First-principles data

Q: What does ωB97X-D3(BJ) give for gaseous NbF5(SMe2)⁻ (doublet, anion of: (dimethyl sulfide)pentafluoroniobium)?
A: The largest F-Nb-S angle is 174 degrees.

Task: estimate the r²SCAN+rVV10 result for polar orthorhombic (Pca21) ZrO2 with Tb on 12.5% of the cation sites and compensating vacancies on 3.12% of the O sites (stress-free, one quasi-random Zr28Tb4O62 cell, single domain, axis 1 the long one and 3 along the polarization as counted from fluorite) (remark: not checked against measurements; a more distorted form of the stress-free polar phase is lower).
Answer: elastic constant C11 336 GPa, elastic constant C22 362 GPa, elastic constant C33 374 GPa, elastic constant C23 134 GPa, elastic constant C13 120 GPa and elastic constant C12 144 GPa

Task: estimate the HSE06 result for a lanthanum–vacancy defect pair (La(Hf)–V(O)) in zircon-type HfO4Si (charge 0, spin 1/2, about Cs symmetry, nucleus: Si with 3 O at 1.61 to 1.62 Å, with the most spin) (remark: this charge is never the stable one).
Answer: net spin on the atom (in its Voronoi cell) 0.553 electrons, net s spin on the atom (in its PAW sphere) 0.061 electrons, net p spin on the atom (in its PAW sphere) 0.119 electrons and net d spin on the atom (in its PAW sphere) 0.028 electrons

Q: What does r2SCAN give for indium on the arsenic site near the HfO2/indium-terminated InAs(001) interface (5.0 Å into the InAs from interface 2, the lower cation-terminated (001) face of InAs against HfO2, at a site bonded to 4 In) (remark: one site in one model; the same calculation in HSE06 missed its lab check)?
A: The effective correlation energy U (charge +1) is 0.28 eV, the effective correlation energy U (charge 0) is 0.28 eV and the effective correlation energy U (charge -1) is 0.33 eV.

Q: What does HSE06 ΔSCF on r²SCAN+rVV10 geometries give for an F atom (bonded to Ga of the surface; accepting an H bond from O) of reacted HF (split into F (on Ga) and H2O (with OH from the slab, with no bond to the surface)) on hydroxylated (010) surface of β-Ga2O3 with OH densities of 5.8 nm⁻² (terminal) and 5.8 nm⁻² (bridging) (coverage 0.73 per nm²) (remark: its lab check passed, but had no case like this; other products may be lower)?
A: The core-level F 1s binding energy (from the vacuum level of the adsorbate-free surface, calibrated to one measured line) is 689.34 eV.

Task: estimate the HSE06 result for a nitrogen–hydrogen defect pair (N(O)–H(i)) in magnesium oxide (MgO) (Fm-3m, #225) (charge -1, spin 1/2, about Cs symmetry, nucleus: Mg with 1 H at 1.85 Å, 1 N at 2.03 Å and 5 O at 2.09 to 2.26 Å, 1.85 Å from the atom with the most spin) (remark: this charge is never the stable one; the isotropic part lacks core polarization).
Answer: isotropic ²⁵Mg hyperfine coupling a 0.06 MHz and axial ²⁵Mg hyperfine coupling b (A∥ = a + 2b) -0.83 MHz

Task: estimate the HISS result for a germanium–vacancy defect pair (Ge(Al)–V(O)) in α-Al2O3 (R-3c, #167) (net spin 1 μB at charge +2 and 0 μB at charge +1) (remark: one charge is never the lowest (negative U)).
Answer: mass-weighted displacement ΔQ between the charge states (+2/+1) 4.05 amu^½ Å and largest displacement of an atom between the charge states (+2/+1) 0.45 Å

Task: estimate the LAK on r²SCAN geometries result for β-Ga2O3 (C2/m) with V on 1.67% of the Ga sites (6.3×10²⁰ cm⁻³) (periodic array of neutral dopants, site beside 6 O, at the undoped r2SCAN lattice, no spin-orbit coupling) (remark: not checked against measurements).
Answer: mean energy of the lowest majority-spin V d level in the conduction band (above the valence band edge) 3.60 eV, bottom of the lowest majority-spin V d level in the conduction band (above the valence band edge) 3.60 eV, top of the lowest majority-spin V d level in the conduction band (above the valence band edge) 3.61 eV, filling of the lowest majority-spin V d level in the conduction band 0.0 % and share on V of the lowest majority-spin V d level in the conduction band 88 %